First-principles data

formula, case, functional, remark, "r_max(C–O), adsorbate-internal bonds [Å]"
Ru(Me-amd)2(CO)2 adsorbed on Ru(0001) precovered with 10.1 H per nm², "1.59 nm² cell, Me-amd: N,N'-dimethylacetamidinate", rev-vdW-DF2, the search may have missed a lower arrangement of the layer, 1.20